At the r2SCAN level, tetragonal vanadium cobalt silicide (VCo$_{6}$Si) [#123] shows a N_3d(E$_{F}$) of V in states/(eV·V atom) of 0.48, a N_3d(E$_{F}$) of Co in states/(eV·Co atom) of 1.06 and a N_3p(E$_{F}$) of Si in states/(eV·Si atom) of 0.41.

At the r2SCAN level, orthorhombic barium iridium germanide (BaIrGe$_{2}$) [#63] shows a N_5d(E$_{F}$) of Ba in states/(eV·Ba atom) of 0.43, a N_5d(E$_{F}$) of Ir in states/(eV·Ir atom) of 0.53, a N_4s(E$_{F}$) of Ge in states/(eV·Ge atom) of 0.039 and a N_4p(E$_{F}$) of Ge in states/(eV·Ge atom) of 0.44.